Computed values

Q: What does r²SCAN give for Zr$_2$N$_2$S (P$\bar{3}$m1, trigonal)?
A: The formation energy from the elements is -2.02 eV atom⁻¹.